First-principles data

formula; space group; functional; remark; formation energy referenced to the Pm-3m phases of VRh3 and SbRh3 [meV per atom]
V3SbRh12; No. 229; OFR2; doubtful: it includes the strain energy of another functional's geometry; 3.503
VSbRh6; No. 123; OFR2; doubtful: it includes the strain energy of another functional's geometry; 3.060